With PBE, we obtain for O3-NaTiO2 a maximum local magnetic moment of 0.17 μ_B, a μ0M of 0.00 T, a magnitude of the spin polarization at the Fermi level of 0.0 % and an energy of the lowest non-ferromagnetic order relative to the ferromagnetic state of -1 meV per magnetic atom.

With HSE06 multiphonon capture (equal parabolas, linear coupling) plus radiative capture, we obtain for Cd-doped Al15Ga15In6N36 a log10 of the capture coefficient for holes of -6.12 cm³/s.

With r2SCAN, we obtain for Na2(NO3)I [No. 13] a hole self-trapping energy of 0.68 eV and a depth of the in-gap state of the self-trapped hole of 1.96 eV.

Calculations on CsTlF2(102) surface [No. 59] with r2SCAN+rVV10 yield a specific surface energy of 0.28 J/m2.